First-principles data

At the r2SCAN+rVV10 level, RhO(OH) [Pmn21] shows a volume per atom of 8.1 Å3/atom.